Calculated properties

Calculations on C at the Σ9 (221)[1-10] symmetric tilt grain boundary in fcc Cu (interstitial impurity, 5.21 impurity atoms per nm²) with PBEsol + Landauer transport (remark: the same calculation in r2SCAN missed its lab check on pure metals' clean boundaries) yield a specific resistance added to the clean boundary's of 0.248 fΩ m², a specific resistance of 0.494 fΩ m², a mean electron reflection probability of 36.0 % and a Landauer conductance per area of 0.7292 ×10¹⁵ S/m². Calculations on C impurity on an interstitial site at the 35.4° Σ27 (1 -4 1)/(-11 -4 5) asymmetric boundary in bcc Mo (ML-potential energy ranking 28 of 67 (1 = lowest energy), solute loading 0.79 atoms per nm²) with r2SCAN + Landauer transport (remark: this method missed its lab check on pure metals' clean boundaries) yield a specific resistance added to the clean boundary's of 0.020 fΩ m², a specific resistance of 0.964 fΩ m², a mean electron reflection probability (incident from the (1 -4 1) grain) of 54.4 %, a mean electron reflection probability (incident from the (-11 -4 5) grain) of 53.7 % and a Landauer conductance per area of 0.5604 ×10¹⁵ S/m². Calculations on Si at the (10-11)[1-210] symmetric tilt grain boundary in hcp Ru (substituting for Ru, 7.6 solute atoms per nm²) with LAK + Landauer transport (remark: the same calculation in r2SCAN missed its lab check on pure metals' clean boundaries; may not be converged) yield a specific resistance added to the clean boundary's of 0.307 fΩ m², a specific resistance of 0.594 fΩ m², a mean electron reflection probability of 49.2 % and a Landauer conductance per area of 0.8270 ×10¹⁵ S/m².